DFT results

Sc2MnFeAu8 [I4/mmm] by DFT-PBEsol → atomic volume 16.8 Å3/atom